We ran r²SCAN + harmonic transition-state theory on the interface of SiO₂ on Si₀.₅Ge₀.₅(001) (strained to match Si) with a nearby Si dangling bond whose three back bonds go to Ge, O and Si (0.7 Å into the Si0.5Ge0.5 from interface 2, total charge 0, reaction: Si• + H2 → Si-H + H) (remark: one path at one site in one model; the released atom ends up bonded, not free; only H's modes are counted; no tunnelling; the same calculation in HSE06 missed its lab check) and found that its factor by which the forward reaction is faster with hydrogen than with deuterium at 125 °C is 4.6, its factor by which the forward reaction is faster with hydrogen than with deuterium at 400 °C is 2.8, its kH/kD for the reverse reaction at 125 °C is 3.8 and its kH/kD for the reverse reaction at 400 °C is 2.3.

We ran r²SCAN + harmonic transition-state theory on a threefold-coordinated As atom (two Ga neighbors, one Al neighbor, one dangling bond) near the Al₂O₃/As-terminated GaAs(001) interface (1.0 Å into the GaAs from interface 2, the lower As-terminated (001) face of GaAs against Al2O3, total charge 0, reaction: As-H → bare As + H in a nearby bond) (remark: one path at one site in one model; the bonds that change differ from those named; only H's modes are counted; no tunnelling; not checked against measurements) and found that its factor by which the forward reaction is faster with hydrogen than with deuterium at 125 °C is 2.4 and its factor by which the forward reaction is faster with hydrogen than with deuterium at 400 °C is 1.8.

When an O vacancy in the near-interface region of amorphous Al₂O₃ on (001)-oriented bixbyite In₂O₃ (7.2 Å into the bixbyite In2O3 from interface 2, total charge +1, reaction: H in the O vacancy → the vacancy + H on a nearby anion) is calculated with r²SCAN + harmonic transition-state theory (remark: one path at one site in one model; may include a change elsewhere in the stack; an end point may not be fully relaxed; only H's modes are counted; no tunnelling; not checked against measurements), the factor by which the forward reaction is faster with hydrogen than with deuterium at 125 °C is 1.6, the factor by which the forward reaction is faster with hydrogen than with deuterium at 400 °C is 1.5, the kH/kD for the reverse reaction at 125 °C is 5.3 and the kH/kD for the reverse reaction at 400 °C is 2.7.

We ran r²SCAN + harmonic transition-state theory on near-interface oxygen vacancy in a-HfO₂/a-InGa₃Zn₂O₈ (2.5 Å into the amorphous InGa3Zn2O8 from interface 1, total charge +1, reaction: H in the O vacancy → the vacancy + H on a nearby anion) (remark: one path at one site in one model; only H's modes are counted; no tunnelling; not checked against measurements) and found that its factor by which the forward reaction is faster with hydrogen than with deuterium at 125 °C is 2.0, its factor by which the forward reaction is faster with hydrogen than with deuterium at 400 °C is 1.6, its kH/kD for the reverse reaction at 125 °C is 5.4 and its kH/kD for the reverse reaction at 400 °C is 2.8.

We ran r²SCAN + harmonic transition-state theory on a regular O atom near the interface of amorphous HfO2 on amorphous In2O3 (0.5 Å into the amorphous In2O3 from interface 2, total charge +1, reaction: O-H → H on another O, sought towards the channel's middle) (remark: one path at one site in one model; only H's modes are counted; no tunnelling; not checked against measurements) and found that its factor by which the forward reaction is faster with hydrogen than with deuterium at 125 °C is 3.6 and its factor by which the forward reaction is faster with hydrogen than with deuterium at 400 °C is 2.3.

When a regular O atom near the interface of amorphous Al2O3 on amorphous In3GaZn2O8 (2.3 Å into the amorphous In3GaZn2O8 from interface 1, total charge +1, reaction: O-H → H on another O, sought towards the channel's middle) is calculated with r²SCAN + harmonic transition-state theory (remark: one path at one site in one model; the reactants have a lower arrangement; only H's modes are counted, with one too many at the saddle; no tunnelling; not checked against measurements), the factor by which the forward reaction is faster with hydrogen than with deuterium at 125 °C is 1.5 and the factor by which the forward reaction is faster with hydrogen than with deuterium at 400 °C is 1.3.

When near-interface oxygen vacancy in a-Al₂O₃/a-InGa₃Zn₂O₈ (5.1 Å into the amorphous Al2O3 from interface 2, total charge +1, reaction: H in the O vacancy → the vacancy + H on a nearby anion) is calculated with r²SCAN + harmonic transition-state theory (remark: one path at one site in one model; only H's modes are counted; no tunnelling; not checked against measurements), the factor by which the forward reaction is faster with hydrogen than with deuterium at 125 °C is 2.3 and the factor by which the forward reaction is faster with hydrogen than with deuterium at 400 °C is 1.8.

We ran r²SCAN + harmonic transition-state theory on a regular Si-Si bond site near the interface in model 3 of the SiO₂/Si(001) stack (1.6 Å into the Si from interface 1, total charge 0, reaction: Si-Si + HF → Si-F + H-Si) (remark: one path at one site in one model; an end point may not be fully relaxed; only H's modes are counted; no tunnelling; not checked against measurements) and found that its factor by which the forward reaction is faster with hydrogen than with deuterium at 125 °C is 4.5, its factor by which the forward reaction is faster with hydrogen than with deuterium at 400 °C is 2.7, its kH/kD for the reverse reaction at 125 °C is 2.4 and its kH/kD for the reverse reaction at 400 °C is 1.8.

When a Ga dangling bond (backed by two As and one O) near the interface of Al2O3 on cation-terminated In0.5Ga0.5As(001) (0.5 Å into the In0.5Ga0.5As from interface 1, the upper cation-terminated (001) face of In0.5Ga0.5As against Al2O3, total charge 0, reaction: Ga• + H2O → Ga-OH + H) is calculated with r²SCAN + harmonic transition-state theory (remark: one path at one site in one model; the released atom ends up bonded, not free; the reactants have a lower arrangement; only H's modes are counted; no tunnelling; not checked against measurements), the factor by which the forward reaction is faster with hydrogen than with deuterium at 125 °C is 5.0 and the factor by which the forward reaction is faster with hydrogen than with deuterium at 400 °C is 2.6.

When near-interface oxygen vacancy in a-HfO₂/a-SiO₂ (1.2 Å into the amorphous HfO2 from interface 1, total charge +1, reaction: H in the O vacancy → the vacancy + H on a nearby anion) is calculated with r²SCAN + harmonic transition-state theory (remark: one path at one site in one model; only H's modes are counted; no tunnelling; not checked against measurements), the factor by which the forward reaction is faster with hydrogen than with deuterium at 125 °C is 0.9 and the factor by which the forward reaction is faster with hydrogen than with deuterium at 400 °C is 1.1.

When a Si dangling bond (backed by three Si, a centre of the Pb family) near the interface of Si₄O₅N₂ on (001) silicon (0.9 Å into the Si from interface 1, total charge -1, reaction: Si-H + H in a bond of the channel → bare Si + H2) is calculated with r²SCAN + harmonic transition-state theory (remark: one path at one site in one model; the bonds that change differ from those named; only H's modes are counted; no tunnelling; the same calculation in HSE06 missed its lab check), the factor by which the forward reaction is faster with hydrogen than with deuterium at 125 °C is 2.5, the factor by which the forward reaction is faster with hydrogen than with deuterium at 400 °C is 1.9, the kH/kD for the reverse reaction at 125 °C is 3.3 and the kH/kD for the reverse reaction at 400 °C is 2.4.

When a near-interface nitrogen vacancy in the hBN/monolayer WSe₂ heterostructure (1.9 Å into the h-BN from interface 1, total charge +1, reaction: the N vacancy + H2 → 2 H on its cations) is calculated with r²SCAN+rVV10 + harmonic transition-state theory (remark: one path at one site in one model; an end point may not be fully relaxed; may include a change elsewhere in the stack; only H's modes are counted; no tunnelling; not checked against measurements), the factor by which the forward reaction is faster with hydrogen than with deuterium at 125 °C is 1.3, the factor by which the forward reaction is faster with hydrogen than with deuterium at 400 °C is 1.6, the kH/kD for the reverse reaction at 125 °C is 1.8 and the kH/kD for the reverse reaction at 400 °C is 1.5.

When an O vacancy near the interface of Al2O3 on GaN(0001) (1.1 Å into the amorphous Al2O3 from interface 1, the Ga face, (0001), of GaN against Al2O3, total charge 0, reaction: the O vacancy + H2 → 2 H on its cations) is calculated with r²SCAN + harmonic transition-state theory (remark: one path at one site in one model; only H's modes are counted, with one too many at the saddle; no tunnelling; not checked against measurements), the factor by which the forward reaction is faster with hydrogen than with deuterium at 125 °C is 1.1, the factor by which the forward reaction is faster with hydrogen than with deuterium at 400 °C is 1.1, the kH/kD for the reverse reaction at 125 °C is 0.7 and the kH/kD for the reverse reaction at 400 °C is 0.8.

When a C dangling bond (three Si back bonds) near the interface of SiO₂ with the polar faces of 4H-SiC (0.8 Å into the 4H-SiC from interface 2, the C face, (000-1), of 4H-SiC against SiO2, total charge 0, reaction: C-H + HF → C-F + H2) is calculated with r²SCAN + harmonic transition-state theory (remark: one path at one site in one model; only H's modes are counted, with one too many at the saddle; no tunnelling; not checked against measurements), the factor by which the forward reaction is faster with hydrogen than with deuterium at 125 °C is 3.6, the factor by which the forward reaction is faster with hydrogen than with deuterium at 400 °C is 1.8, the kH/kD for the reverse reaction at 125 °C is 1.1 and the kH/kD for the reverse reaction at 400 °C is 1.1.

When a regular O atom near the interface of amorphous Al2O3 on β-Ga2O3(-201) (1.4 Å into the amorphous Al2O3 from interface 1, total charge +1, reaction: O-H → H on another O, sought towards the channel's middle) is calculated with r²SCAN + harmonic transition-state theory (remark: one path at one site in one model; only H's modes are counted; no tunnelling; not checked against measurements), the factor by which the forward reaction is faster with hydrogen than with deuterium at 125 °C is 3.7, the factor by which the forward reaction is faster with hydrogen than with deuterium at 400 °C is 2.3, the kH/kD for the reverse reaction at 125 °C is 3.6 and the kH/kD for the reverse reaction at 400 °C is 2.3.

We ran r²SCAN + harmonic transition-state theory on a regular O atom near the interface of amorphous HfO2 on amorphous InGaZnO4 (2.0 Å into the amorphous InGaZnO4 from interface 2, total charge +1, reaction: O-H → H on another O, sought towards the channel's middle) (remark: one path at one site in one model; may include a change elsewhere in the stack; more than one step, with one saddle converged; only H's modes are counted; no tunnelling; not checked against measurements) and found that its factor by which the forward reaction is faster with hydrogen than with deuterium at 125 °C is 2.5, its factor by which the forward reaction is faster with hydrogen than with deuterium at 400 °C is 1.8, its kH/kD for the reverse reaction at 125 °C is 3.4 and its kH/kD for the reverse reaction at 400 °C is 2.2.

When an O vacancy near the interface in HfO₂/SiO₂/Si(001) (0.3 Å into the Si from interface 1, the upper (001) face of Si against SiO2, total charge +1, reaction: Si-H-Si → Si-Si + H on a nearby anion) is calculated with r²SCAN + harmonic transition-state theory (remark: one path at one site in one model; only H's modes are counted; no tunnelling; not checked against measurements), the factor by which the forward reaction is faster with hydrogen than with deuterium at 125 °C is 1.6 and the factor by which the forward reaction is faster with hydrogen than with deuterium at 400 °C is 1.5.

We ran r²SCAN + harmonic transition-state theory on a Si dangling bond (backed by one Ge, one O and one Si) near the interface of HfO₂/SiO₂ on Si₀.₅Ge₀.₅(001) strained to Si (0.4 Å into the Si0.5Ge0.5 from interface 4, the lower (001) face of Si0.5Ge0.5 against SiO2, total charge +1, reaction: Si-H + H on an anion → bare Si + H2) (remark: one path at one site in one model; the reactants have a lower arrangement; only H's modes are counted; no tunnelling; the same calculation in HSE06 missed its lab check) and found that its factor by which the forward reaction is faster with hydrogen than with deuterium at 125 °C is 6.0 and its factor by which the forward reaction is faster with hydrogen than with deuterium at 400 °C is 3.0.

We ran r²SCAN + harmonic transition-state theory on a regular Si-O bond near the interface of SiO2 on Si0.75Ge0.25(001) strained to Si (0.6 Å into the Si0.75Ge0.25 from interface 1, total charge 0, reaction: Si-O + H2O → Si-OH + H-O) (remark: one path at one site in one model; only H's modes are counted; no tunnelling; not checked against measurements) and found that its factor by which the forward reaction is faster with hydrogen than with deuterium at 125 °C is 4.0 and its factor by which the forward reaction is faster with hydrogen than with deuterium at 400 °C is 2.5.

When an O vacancy near the interface of orthorhombic Hf₀.₅Zr₀.₅O₂(100) on amorphous SiO₂ (5.0 Å into the amorphous SiO2 from interface 1, total charge 0, reaction: Si-Si + H2O → Si-OH + H-Si) is calculated with r²SCAN + harmonic transition-state theory (remark: one path at one site in one model; may include a change elsewhere in the stack; the start differs between HSE06 and r2SCAN; only H's modes are counted, with one too many at the saddle; no tunnelling; not checked against measurements), the factor by which the forward reaction is faster with hydrogen than with deuterium at 125 °C is 1.7 and the factor by which the forward reaction is faster with hydrogen than with deuterium at 400 °C is 1.4.

We ran r²SCAN + harmonic transition-state theory on a Si dangling bond (backed by three Si, a centre of the Pb family) near the interface of Si₂N₂O on (001) silicon (0.8 Å into the Si from interface 1, total charge 0, reaction: Si-H + H′2 → Si-H′ + HH′) (remark: one path at one site in one model; only H's modes are counted; no tunnelling; the same calculation in HSE06 missed its lab check) and found that its factor by which the forward reaction is faster with hydrogen than with deuterium at 125 °C is 2.7, its factor by which the forward reaction is faster with hydrogen than with deuterium at 400 °C is 2.3, its kH/kD for the reverse reaction at 125 °C is 2.6 and its kH/kD for the reverse reaction at 400 °C is 2.2.

When a near-interface Ga dangling bond with three N back-bonds at Al₂O₃/Al₀.₂₅Ga₀.₇₅N(0001) (0.9 Å into the Al0.25Ga0.75N from interface 1, the Ga face, (0001), of Al0.25Ga0.75N against Al2O3, total charge 0, reaction: Ga-H + HF → Ga-F + H2) is calculated with r²SCAN + harmonic transition-state theory (remark: one path at one site in one model; an end point may not be fully relaxed; only H's modes are counted, with one too many at the saddle; no tunnelling; not checked against measurements), the factor by which the forward reaction is faster with hydrogen than with deuterium at 125 °C is 1.4 and the factor by which the forward reaction is faster with hydrogen than with deuterium at 400 °C is 1.1.

We ran r²SCAN + harmonic transition-state theory on a Si₂Ge≡Ge• centre near the SiO₂/relaxed Si₀.₂₅Ge₀.₇₅(001) interface (0.9 Å into the Si0.25Ge0.75 from interface 1, total charge 0, reaction: Ge• + H2 → Ge-H + H) (remark: one path at one site in one model; the released atom ends up bonded, not free; only H's modes are counted; no tunnelling; the same calculation in HSE06 missed its lab check) and found that its factor by which the forward reaction is faster with hydrogen than with deuterium at 125 °C is 4.5 and its factor by which the forward reaction is faster with hydrogen than with deuterium at 400 °C is 2.9.

We ran r²SCAN + harmonic transition-state theory on an O vacancy near the interface in Hf₀.₅Zr₀.₅O₂/SiO₂/Si(001) (0.1 Å into the amorphous Hf0.5Zr0.5O2 from interface 2, the first interface of SiO2 with Hf0.5Zr0.5O2, total charge 0, reaction: the O vacancy + H2 → 2 H on its cations) (remark: one path at one site in one model; only H's modes are counted; no tunnelling; not checked against measurements) and found that its factor by which the forward reaction is faster with hydrogen than with deuterium at 125 °C is 2.1, its factor by which the forward reaction is faster with hydrogen than with deuterium at 400 °C is 1.9, its kH/kD for the reverse reaction at 125 °C is 1.7 and its kH/kD for the reverse reaction at 400 °C is 1.5.